Compound & System & Method & Remark & Reactive adsorption energy from the gas (negative if exothermic) [eV] \\
\hline
SiH3(NMe2) adsorbed on Ge(100)-(2×1), with one OH and one H on each dimer, and every OH on the same side of the row & coverage 0.78 per nm², reacted: SiC2H10NO (with OH from the surface, on Ge) & ωB97M-V//r2SCAN+rVV10 & not checked against measurements; other products may be lower & -1.00 \\